DFT results

chalcopyrite zinc silicon arsenide (No. 122) by PET-MAD scaled to r2SCAN+rVV10, in a cluster expansion on structures that the potential relaxed and DFT didn't -> critical temperature Tc of the order–disorder transition 2149 K, DFT-scaled temperature for complete loss of chemical long-range order from an MLIP cluster expansion (CE) 2217 K, antisite concentration at 1000 K from a DFT-scaled cluster expansion of a machine-learned potential 0.0 %, ordering energy from an MLIP-based cluster expansion, scaled to DFT 106 meV/atom